First-principles data

[GGA-PBE] Pb-Sn compound Pb3Sn (P-4m2): calculated band gap = 0.00 eV
[optB88-vdW] Cr2PAs (P-6m2), at 6 GPa: calculated band gap = 0.00 eV
[GGA-PBEsol] Ca3In2As4 (Pnnm), +1.5% biaxial strain in the (010) plane (remark: doubtful: the gap is so narrow that the bands may be crossed or inverted): calculated band gap = 0.11 eV
[HSE06@PBE] Rb12IClBr10 (C2/m): calculated band gap = 4.78 eV
[WC] MgHgTe10 (C2/m): calculated band gap = 0.00 eV
[LDA] ZnC2S4 (P21/c): calculated band gap = 0.00 eV
[GW (G0W0 from PBE)] ScInN2 (Pmmn): calculated band gap = 2.35 eV
[GW (G0W0 from PBE)] ZnSe (zinc selenide), biaxially strained by -2% in the (001) plane: calculated band gap = 2.38 eV; vs expt.: unstrained ZnSe (F-43m): band gap 2.58 eV (298 K)
[PW91] YAlO3 (yttrium aluminum oxide) (R-3c): calculated band gap = 5.13 eV
[HSE06] Ga5AlN6 (gallium aluminum nitride) (Cm): calculated band gap = 3.60 eV
[PBE0] InSb (P63mc), on the lattice of GaSb: calculated band gap = 1.70 eV; vs expt.: unstrained InSb (sphalerite, F-43m): band gap 0.17 eV (300 K, direct)
[HSE06@PBE] ordered WS1.25Se0.75 (Pm), +3% biaxial strain in (001), no Poisson relaxation: calculated band gap = 0.97 eV
[LDA] β-quartz GeO2 (P6222): calculated band gap = 2.84 eV; vs expt.: GeO2 (rutile, P42/mnm): band gap 4.6 eV
[r²SCAN] CuAuRe2O8 (copper gold rhenium oxide) (I-4): calculated band gap = 0.77 eV
[HSE06] Sc2SeTe2, isolated sheet: calculated band gap = 1.29 eV
[LDA] CoNiF2Cl2 (Cmmm): calculated band gap = 0.00 eV